Computed values

| compound | space group | method | mixing enthalpy with respect to Cm BaSrTi₂O₆ and Cm BaPbTi₂O₆ [meV/atom] |
|---|---|---|---|
| Ba2SrPbTi4O12 | Cm | PBEsol | 0.386 |